* ligand-exchange pathway from ScBr<sub>3</sub> + AlI<sub>3</sub> to ScBr<sub>2</sub>I + AlBrI<sub>2</sub> in the gas phase: CCSD(T)//ωB97X-D3(BJ) (remark: not checked against measurements) reaction enthalpy at 298 K 2.8 kJ/mol
* gas-phase abstraction Al(CH3CH(CH3)O)(CH3)2 + CH3 → Al(CH3CH(CH3)O)(CH2)(CH3) + CH4: ωB97M-V//ωB97X-D3(BJ) reaction enthalpy at 298 K -24.3 kJ/mol, Gibbs energy of reaction at 100 °C and 1 bar -19.9 kJ/mol, Gibbs energy of reaction at 200 °C and 1 bar -18.9 kJ/mol, Gibbs energy of reaction at 300 °C and 1 bar -17.9 kJ/mol, Gibbs energy of reaction at 400 °C and 1 bar -16.8 kJ/mol
* the gas-phase reaction Sn(NEtMe)4 + HF → SnF(NEtMe)3 + HNEtMe: ωB97M-V//PBE0-D3(BJ) (remark: not checked against measurements) reaction enthalpy at 298 K -72.7 kJ/mol, Gibbs energy of reaction at 298 K and 1 bar -87 kJ/mol, Gibbs energy of reaction at 500 K and 1 bar -97 kJ/mol, Gibbs energy of reaction at 700 K and 1 bar -107 kJ/mol
* the gas-phase reaction Al(CH2CHCH2)I2 → Al(CH2CHCH2)I + I: PBE0-D3(BJ) (remark: not checked against measurements) reaction enthalpy at 298 K 312.8 kJ/mol, reaction entropy at 298 K and 1 bar 121 J/(mol K)
* gas-phase reaction SiCl(CH3)3 → SiCl(CH2)(CH3)2 + H: PBE0-D3(BJ) (remark: not checked against measurements) reaction enthalpy at 298 K 413.1 kJ/mol, reaction entropy at 298 K and 1 bar 133 J/(mol K)
* gas-phase reaction cyclo[CH2CH2CH2CH2CH2] → cyclo[CH2CH2CH2CHCH] + H2: ωB97M-V//PBE0-D3(BJ) (remark: not checked against measurements) reaction enthalpy at 298 K 116.0 kJ/mol
* the gas-phase reaction Te(OtBu)2 + NH3 → Te(NH2)(OtBu) + tBuOH: PBE0-D3(BJ) (remark: not checked against measurements) reaction enthalpy at 298 K 6.6 kJ/mol, reaction entropy at 298 K and 1 bar 40 J/(mol K)
* the gas-phase oxidative addition Mo(CH2CHCH2)Cp(CO) + SiH2Cl2 → MoH(CH2CHCH2)(SiHCl2)Cp(CO): PBE0-D3(BJ)//ωB97X-D3(BJ) (remark: the same calculation in ωB97M-V missed its lab check on transition metals' reaction enthalpies) reaction enthalpy at 298 K -166.4 kJ/mol